First-principles data

r2SCAN meta-GGA gives a neutral O vacancy defect (site 1 of 6) in O8Ti3W (No. 25) (24-atom cell, chemical potentials of the pure elements) a formation energy E_f of 3.6 eV.
PET-OMat-S (machine-learned potential) gives neutral Au on the Li site (next to 4 Ge and 4 Li) in AuGeLi2 (No. 216) (32-atom cell, chemical potentials of the pure elements) a formation energy E_f of 0.8 eV.